Calculated properties

PET-OMAD-S (machine-learned potential) gives TiMo3 (P4/mmm) a ΔE (vs. Immm phase) of 36.80 meV atom⁻¹.
optB88-vdW predicts that LaO₂ (C2/m) has a ΔE (vs. Immm phase) of -85.58 meV atom⁻¹.
DFT-PBEsol gives CaO₂ (C2/c) a ΔE (vs. Immm phase) of -21.66 meV atom⁻¹.
DFT-r2SCAN predicts that Ti₃Ru (Fm3̄m) has a ΔE (vs. Immm phase) of 71.69 meV atom⁻¹.
GFN1-xTB (tight binding) predicts that GaO (F4̄3m) has a ΔE (vs. Immm phase) of 575.5 meV atom⁻¹.